Calculated properties

Task: estimate the r2SCAN+rVV10 with HSE06's edges result for α-tungsten disilicide.
Answer: electron Schottky barrier in contact with GaN(10−10) from r2SCAN+rVV10 using HSE06 band edges 0.95 eV and hole barrier height Φh of the Schottky contact to GaN(10−10), calculated with r2SCAN+rVV10 and HSE06 band-edge positions 2.29 eV

Task: estimate the r2SCAN+rVV10 result for the TaSi2(0001) [P6_422]/Sn(110) [I4_1/amd] interface.
Answer: ideal work of separation 1.97 J/m², shortest nearest-neighbor distance across the interface 2.62 Å and junction contact potential -0.267 eV

Q: What does r2SCAN+rVV10 give for the LaSb(100) [Fm-3m]/Au(100) [Fm-3m] interface?
A: The ideal work of separation is 1.81 J/m², the shortest nearest-neighbor distance across the interface is 2.81 Å and the junction contact potential is -1.25 eV.

Task: estimate the r2SCAN+rVV10 result for the BaNbO3(111) [Pm-3m]/Pr(0001) [P6_3/mmc] interface.
Answer: ideal work of separation 2.54 J/m², shortest nearest-neighbor distance across the interface 2.55 Å and junction contact potential 0.782 eV

Task: estimate the r2SCAN+rVV10 result for the YSi(010) [Cmcm]/Ag3PO4(110) [P-43n] interface (remark: this method failed a lab check: work of separation).
Answer: ideal work of separation 3.10 J/m²

Q: What does r2SCAN+rVV10 give for the Mo2GaC(0001) [P6_3/mmc]/HfO2(111) [Fm-3m] interface?
A: The shortest nearest-neighbor distance across the interface is 2.15 Å and the potential step due to the interface dipole is 0.0866 eV.

Q: What does r2SCAN+rVV10 give for the Au(110) [Fm-3m]/Sc2O3(110) [Ia-3] interface (remark: this method failed a lab check: work of separation)?
A: The ideal work of separation is 0.963 J/m².

Q: What does r2SCAN give for CSc5 in R-3m, No. 166?
A: The G is 38 GPa and the modulus of elasticity is 96 GPa.